DFT results

Within MACE-MPA-0 (machine-learned potential), Ni2AgIn intermetallic (#187) (remark: without LO-TO splitting) is found to have an ω_max(Γ) of 246 cm^-1.